GaN(10-10) fully terminated with F on the top Ga atoms and H on the top N atoms, one per atom, recoil ejection of GaF from the surface, one run with GaF recoiling as a unit at an initial 11.17 eV along the outward normal, bound to the surface by 3 Ga–N bonds, its Ga starting 1.60 Å below the uppermost atom, 0.99 nm² supercell at 0 K
functional: r2SCAN molecular dynamics
E_kin,⊥(GaF) at t = 155.8 fs: 0.81 eV